Simulation summary

According to r²SCAN+rVV10, zb-AlN with 8.33% P on the anion sublattice (supercell of Al<sub>48</sub>P<sub>4</sub>N<sub>44</sub>, σ<sub>ij</sub> = 0 for all components) has an effective coordination number of Al of 3.8, an average bond length of Al of 1.914 Å, an effective coordination number of N of 4.0, an average bond length of N of 1.905 Å, an effective coordination number of P of 4.0 and an average bond length of P of 2.232 Å.